First-principles data

Within r2SCAN+U and HSE06, Mn6O7F5 (Cm, no. 8) is found to have a largest longitudinal e of 0.37 C/m², a largest longitudinal d of 3.2 pC/N, a largest shear d of 3.3 pC/N, a size of hydrostatic d of 2.8 pC/N, a largest longitudinal g of 37.7 mV m/N and a largest thickness coupling k2 of 1.3 %.

SrMgV(PO4)2 (P-1) was studied in r2SCAN+U (remark: without LO-TO splitting), where its highest zone-center phonon equals 1164 cm⁻¹.

PbZr3O4F6 (Fm-3m) was studied in r2SCAN, where its nearest neighbours (Zr–O) equals 2.14 Å, its nearest neighbours (Zr–F) equals 2.18 Å and its nearest neighbours (Pb–O) equals 2.54 Å.

Within r2SCAN with spin–orbit coupling, LiYbBi (Pnma, no. 62) (remark: The undoped crystal's own electrons and holes change the coefficient by 10 μV/K or more up to 10²¹ per cm³ at 300 K, up to 10²¹ at 600 K and up to 10²¹ at 900 K, and the second set's often at heavier doping and lower temperature too. Those values, of which some even have their sign reversed, hang on the overlap, and on giving electrons and holes the same relaxation time. r2SCAN can close a real gap; The holes are so heavy that they may hop rather than move in bands, which the calculation assumes) is found to have a undoped Seebeck coefficient (300 K) of -71 μV/K, a undoped Seebeck coefficient (600 K) of -75 μV/K and a undoped Seebeck coefficient (900 K) of -72 μV/K.